Simulation summary

| formula | case | theory | remark | result |
|---|---|---|---|---|
| hydroxylated α-cristobalite SiO2(101) (single silanols, 4.9 OH/nm²) | reaction O-AlCl2* + N2H4 → O-AlCl(NHNH2)* + HCl (co-reactant's ligand exchange; following O-H* + AlCl3 → O-AlCl2* + HCl; the grafted Al is bonded to one O and one OH of the surface), periodic cell with a 1.63 nm² cross section | HSE06-D3(BJ)//r2SCAN+rVV10 with a ωB97M-V cluster correction | not checked against measurements; includes a rearrangement of the surface | energy change on reactant adsorption (adsorbed minus separated) -1.20 eV |
| otherwise H-covered Ge(001) with a (2×1) reconstruction | reaction PCl3(g) → PCl2* + Cl* (dissociative adsorption) at the two atoms of one dimer (bare Ge and bare Ge), 2.56 nm² slab cell | RPBE//r2SCAN+rVV10 | not checked against measurements | energy of adsorption before reaction, with negative values for bound states 0.07 eV; reaction energy relative to the separated reactants -1.17 eV |
| Cl-Si(100) surface (2×1, 1 Cl on each dimer atom) | etch step (*Si)2(*SiCl)SiCl + HCl(g) → (*Si)(*SiCl)SiCl2 + *SiH (HCl breaking the Si-Si back bond; doped with As; As in place of a subsurface Si, two bonds from the site), periodic slab with a lateral area of 1.18 nm² | RPBE//r2SCAN+rVV10 | not checked against measurements; a state is metallic, and so sensitive to the k-mesh | energy change on adsorption of the intact reactant (negative if bound) 0.07 eV; reaction energy from separated reactants to product at the most favorable site found 0.98 eV |